Calculations on LiCl(100) on top of K2PtCl6(100), coincidence cell 2 with r2SCAN+rVV10 with HSE06 band edges yield a valence band step from K2PtCl6 to LiCl of -1.28 eV and a conduction band step from K2PtCl6 to LiCl of 3.69 eV.
With r2SCAN+rVV10 with HSE06 band edges, we obtain for MgF2(101) on top of Mg2PN3(100) a valence band step from Mg2PN3 to MgF2 of -4.54 eV and a conduction band step from Mg2PN3 to MgF2 of -0.0580 eV.
With r2SCAN+rVV10 with HSE06 band edges, we obtain for NaI(100) on top of InGaSb2(001) [zincblende (100)] a valence band step from InGaSb2 to NaI of -2.82 eV and a conduction band step from InGaSb2 to NaI of 1.53 eV.
Calculations on I-42m Cu2HgSiTe4(001) on P4/nmm AcOBr(001) with r2SCAN+rVV10 with HSE06 band edges yield a valence band step from AcOBr to Cu2HgSiTe4 of 2.75 eV and a conduction band step from AcOBr to Cu2HgSiTe4 of -1.74 eV.
With r2SCAN+rVV10 with HSE06 band edges, we obtain for tetragonal HfO2(101) on top of NbBO4(100) a valence band step from NbBO4 to HfO2 of -0.330 eV and a conduction band step from NbBO4 to HfO2 of 1.67 eV.
Calculations on SrTe(100) on top of BaSe(100) with r2SCAN+rVV10 with HSE06 band edges yield a valence band step from BaSe to SrTe of 0.838 eV and a conduction band step from BaSe to SrTe of 0.368 eV.
Calculations on GdTaO4(001) on top of AlInP2(112) [zincblende (110)] with r2SCAN+rVV10 with HSE06 band edges (remark: 4f levels left out) yield a valence band step from AlInP2 to GdTaO4 of -3.23 eV and a conduction band step from AlInP2 to GdTaO4 of 0.187 eV.
Calculations on Fm-3m NaF(100) on Amm2 BaTiO3(100) with r2SCAN+rVV10 with HSE06 band edges yield a valence band step from BaTiO3 to NaF of -2.22 eV and a conduction band step from BaTiO3 to NaF of 3.10 eV.
Calculations on LiF(100) on top of MgSe2(100) with r2SCAN+rVV10 with HSE06 band edges yield a valence band step from MgSe2 to LiF of -5.19 eV and a conduction band step from MgSe2 to LiF of 4.00 eV.
Calculations on Fm-3m PbTe(100) on Fm-3m Mg2Sn(110) with r2SCAN+rVV10 with HSE06 band edges yield a valence band step from Mg2Sn to PbTe of -1.13 eV and a conduction band step from Mg2Sn to PbTe of -0.788 eV.
With r2SCAN+rVV10 with HSE06 band edges, we obtain for Fm-3m SrF2(110) on P4mm PbTiO3(100) a valence band step from PbTiO3 to SrF2 of -3.26 eV and a conduction band step from PbTiO3 to SrF2 of 2.95 eV.
With r2SCAN+rVV10 with HSE06 band edges, we obtain for Fm-3m NaCl(100) on F-43m AgI(110) a valence band step from AgI to NaCl of -1.13 eV and a conduction band step from AgI to NaCl of 3.27 eV.
With r2SCAN+rVV10 with HSE06 band edges, we obtain for LiF(100) on top of MgBr2(0001) a valence band step from MgBr2 to LiF of -1.49 eV and a conduction band step from MgBr2 to LiF of 4.90 eV.
Calculations on Fm-3m MgO(100) on F-43m InSb(100) with r2SCAN+rVV10 with HSE06 band edges yield a valence band step from InSb to MgO of -3.26 eV and a conduction band step from InSb to MgO of 3.34 eV.
With r2SCAN+rVV10 with HSE06 band edges, we obtain for Fd-3m C(110) on F-43m BN(110) a valence band step from BN to C of 1.67 eV and a conduction band step from BN to C of 1.18 eV.
With r2SCAN+rVV10 with HSE06 band edges, we obtain for Na2HgO2(001) on top of ε-GaSe(0001) a valence band step from GaSe to Na2HgO2 of 0.788 eV and a conduction band step from GaSe to Na2HgO2 of 1.80 eV.